{"compound": "interstitial H near the interface of Al2O3 on GaN(0001)", "system": "0.6 Å into the amorphous Al2O3 from interface 1, the Ga face, (0001), of GaN against Al2O3, bonded to 1 O at charge +1, bonded to 1 Al at charge -1", "method": "HSE06 hybrid DFT", "remark": "one site in one model; one charge is only metastable; its depth differs with its charge; this method missed its lab check", "Fermi level position above the GaN VBM where the stable charge state changes between +1 and 0 [eV]": 4.89, "CTL (+1/0) depth below the GaN CBM [eV]": -1.68, "Fermi level above the amorphous Al2O3 VBM at which charge states +1 and 0 have equal formation energy [eV]": 5.38, "energy from the +1/0 transition level up to the amorphous Al2O3 CBM [eV]": 0.05}
{"compound": "Ga dangling bond (backed by three N) with added H near the interface of SiO2 on the polar faces of GaN", "system": "0.7 Å into the GaN from interface 1, the Ga face, (0001), of GaN against SiO2", "method": "HSE06 hybrid DFT", "remark": "one site in one model; a lower structure may be missing; the passivant doesn't stay bonded at the defect; the defect moves or rebonds away from this site; its depth differs with its charge; this method missed its lab check", "Fermi level position above the GaN VBM where the stable charge state changes between +2 and 0 [eV]": 1.61}
{"compound": "N vacancy near the interface of Si3N4 on polar GaN surfaces", "system": "1.4 Å into the amorphous Si3N4 from interface 2, the N face, (000-1), of GaN against Si3N4, at a site bonded to 3 Si", "method": "TASK", "remark": "one site in one model; not converged with the cell's size; the same calculation in HSE06 missed its lab check", "Fermi level position above the GaN VBM where the stable charge state changes between +1 and -1 [eV]": 2.34}